{"compound": "PbZrBr₆", "space_group": "P312, No. 149", "method": "SevenNet-l3i5+D3(BJ) (machine-learned potential)", "incompressibility [GPa]": 10}
{"compound": "Cu₂S", "space_group": "I4₁/amd, No. 141", "system": "biaxially strained by +1.5% in the (001) plane", "method": "LDA", "average DOS within approximately ±0.2 eV of the Fermi level [states/eV per atom]": 0.057}
{"compound": "MnZnSSe", "space_group": "Cm", "method": "PBE", "heat of formation [eV/atom]": -0.64}
{"compound": "Ag3Cu3Sn2", "space_group": "P-6m2", "system": "-2.4% uniaxial strain along [1-100]", "method": "r2SCAN", "avg. transverse strain ε_T [%]": 0.911}
{"compound": "zinc-blende ZnS", "space_group": "F-43m, No. 216", "system": "applied [001]–[110] shear of +1.2%", "observed": "unstrained ZnS (sphalerite, F-43m): band gap 3.6 eV (at Γ)", "method": "PBEsol", "computed energy gap [eV]": 2.05}
{"compound": "GeSO₃", "space_group": "P2₁/m, No. 11", "method": "TPSS", "harmonic mean of the directional hole effective masses [m_0]": 1.549}
{"compound": "Cu₂ClI", "space_group": "Pmc2₁, No. 26", "method": "SevenNet-l3i5 (machine-learned potential)", "heat of formation [eV/atom]": -0.31}
{"compound": "K₄CdP₂", "space_group": "R-3m, No. 166", "system": "-0.8% [11-20] uniaxial strain", "method": "r2SCAN", "remark": "doubtful", "harmonic mean of the directional hole effective masses [m_0]": 2.383}
{"compound": "Cu2ScAlO4", "space_group": "P-6m2", "system": "+1.5% biaxial strain in the (11-20) plane", "method": "PBEsol", "electron band mass [m_0]": 0.63}
{"compound": "CdMgGa₄O₈", "space_group": "F-43m, No. 216", "method": "MACE-MPA-0 (machine-learned potential)", "longitudinal acoustic velocity (polycrystalline average) [km s⁻¹]": 6.467, "aggregate shear-wave velocity V_S [km s⁻¹]": 3.307, "Debye temperature Θ_D from the average sound velocity [K]": 490.9}
{"compound": "RbTlF₄", "space_group": "P4/mbm, No. 127", "method": "PBE", "remark": "without LO-TO splitting", "highest optical phonon frequency at Γ [cm-1]": 482}
{"compound": "Ru₃Ir₅", "space_group": "Amm2, No. 38", "system": "biaxially strained by +1.2% in the (001) plane", "method": "PET-OMat-S (machine-learned potential)", "atomic volume [Å^3/atom]": 14.5}
{"compound": "TaNbV₂O₁₀", "space_group": "Pm, No. 6", "method": "r2SCAN", "atomic volume [Å^3/atom]": 13.0}
{"compound": "Mg₂ScTa", "space_group": "Pmm2, No. 25", "system": "biaxially strained by +2% in the (001) plane", "method": "PBEsol", "average DOS within approximately ±0.2 eV of the Fermi level [states/eV per atom]": 0.912, "E_strained − E_unstrained [meV per atom]": 4.768, "mean in-plane stress σ_∥ (positive = tensile) [GPa]": 2.249}
{"compound": "BaSrTi₂O₆", "space_group": "Fm-3m, No. 225", "system": "applied [001]–[110] shear of +2.25%", "observed": "Ba0.5Sr0.5TiO3 (alloy, Pm-3m): optical gap 3.05 eV (film, spin-coated at 5500 rpm on Si, annealed at 850 C, Tauc plot from reflectance)", "method": "optB88-vdW", "computed energy gap [eV]": 1.67}
{"compound": "YInN₂", "space_group": "I4₁/amd, No. 141", "method": "LDA", "electron band mass [m_0]": 0.20}